Simulation summary

monoclinic Mo2WS6 (space group Cm) by LDA (remark: doubtful: it includes the strain energy of another functional's geometry) => energy of mixing from MoS2 and WS2 in the R3m structure -2.139 meV/atom